First-principles data

crystal, space group, case, functional, result
MgZnO2, Pmc21, element: O, "an NMR calculation (GIPAW in r2SCAN-L, calibrated on measured shifts)", site-averaged isotropic shift δ_iso of ¹⁷O -5 ppm
Hf3GeO8, I-42m, element: O, "GIPAW in r2SCAN-L, on the structure from r2SCAN", site-averaged isotropic shift δ_iso of ¹⁷O 254 ppm; largest ¹⁷O CSA span 108 ppm